Calculated properties

Crystal	Symmetry	System	Functional	Remark	Result
Mn2Fe4Al5Sn	Imm2	-	PBEsol	-	B_0 113 GPa
Be4Se3O	P-43m	uniaxially strained by +1% along [110]	N12	-	volume 13.6 A^3/atom
BaZnGa2Al	I-4m2	uniaxially strained by -1% along [001]	PET-MAD-S 1.6 (machine-learned potential)	-	volume 22.1 A^3/atom
SrPtAuZn	R3m	-	r2SCAN+SOC	doubtful: it includes the strain energy of another functional's geometry	ΔH_f -0.67 eV/atom
Si2I	R-3m	-	HSE06	-	theoretical band gap 1.11 eV
RbHgScF6	P312	-	LDA	doubtful: it includes the strain energy of another functional's geometry	ΔH_f -3.00 eV/atom
GeTiO4	Cc	ε_biax = -2% in the (100) plane	HSE12	without LO-TO splitting	highest optical phonon frequency at Γ 1057 cm^-1
Sr2PtZn	R3m	-	r2SCAN	-	ρλ perpendicular to the c-axis 20.08 10⁻¹⁶ Ω m²; (ρλ)_c 22.18 10⁻¹⁶ Ω m²
Zn3InAlSeS5	R3	-	optB88-vdW	-	electron effective mass 0.22 m0
rubidium silicide (RbSi)	P3m1	-	r2SCAN+D4	doubtful	mean carrier speed at the Fermi energy 3.275 10⁵ m/s
CaMgZnAl	F-43m	at 4.5 GPa	PET-MAD-S 1.6 (machine-learned potential)	-	softest optical mode frequency at q = 0 (negative if unstable) 120.6 cm^-1
Mg3TaN3	Cmcm	(100) biaxial strain, ε_∥ = +2%, ε_⊥ = 0	PBEsol	-	softest optical mode frequency at q = 0 (negative if unstable) 45.39 cm^-1